With r2SCAN+rVV10, we obtain for Gd2O2Te (gadolinium oxytelluride) (space group I4/mmm, No. 139) a largest atomic moment of 6.85 μB, a magnetisation of 0.00 T and a lead of parallel spins over the best other order of -5.8 meV per magnetic atom.

With B3LYP, we obtain for Ca26ThC27Se9 (space group P3m1, No. 156) an energy of formation of -0.76 eV per atom.